Simulation summary

Within r2SCAN+U, Ba2CuTaO6 (Fm-3m) is found to have a maximum atomic magnetic moment μ_max of 0.97 Bohr magnetons, a saturation magnetization of 0.00 T and a ferromagnetic stabilization energy relative to the lowest competing magnetic order of -102 meV per magnetic atom.
Within r2SCAN, Zr2Fe12P7 (P-6) (remark: the magnetic order is undecided) is found to have a maximum atomic magnetic moment μ_max of 2.36 Bohr magnetons, a saturation magnetization of 0.00 T, a magnitude of the spin polarization at the Fermi level of 0.00 % and a ferromagnetic stabilization energy relative to the lowest competing magnetic order of -64 meV per magnetic atom.
Within r2SCAN, LiMnOs3 (P2_12_12_1) is found to have a maximum atomic magnetic moment μ_max of 3.60 Bohr magnetons, a saturation magnetization of 0.00 T, a magnitude of the spin polarization at the Fermi level of 0.00 % and a ferromagnetic stabilization energy relative to the lowest competing magnetic order of -52 meV per magnetic atom.
Within r2SCAN+U, Mn2WO5 (P1) is found to have a maximum atomic magnetic moment μ_max of 4.16 Bohr magnetons, a saturation magnetization of 0.00 T and a ferromagnetic stabilization energy relative to the lowest competing magnetic order of -29 meV per magnetic atom.